Simulation summary

Cu₂CdSiSe₂Te₂ (Fmm2, orthorhombic) / SG4 / heat of formation -0.21 eV per atom
TiW2NiSi4 (Pm) / r2SCAN+rVV10 / computed band gap Eg 0.00 eV
BaSrInVO6 (F-43m) / PET-OMat-S (machine-learned potential) / frequency of the lowest Γ-point optical mode (negative values denote imaginary frequencies) -91.78 cm^-1
Co₃RhAl₄ (Im3̄m, cubic) / RPA@PBEsol (remark: doubtful: it includes the strain energy of another functional's geometry) / heat of formation -0.62 eV per atom
TiS2 (Pa-3) / rev-vdW-DF2 / bulk modulus B 108 GPa [experimental value: TiS2 (P-3m1): bulk modulus 45.9 GPa]
Ga₂AlAs₃ (I4̄m2, tetragonal), +2.4% biaxial strain in the (001) plane, other dimensions held / GFN1-xTB (tight binding) (remark: without LO-TO splitting) / ω_max(Γ) 309 cm^-1
ReFeGe (P6₃/mmc, hexagonal) / r²SCAN / computed band gap Eg 0.00 eV
Co2NiGa (P4/mmm), spins 90° spiral / GGA-PBEsol / average nearest-neighbor distance 2.451 Å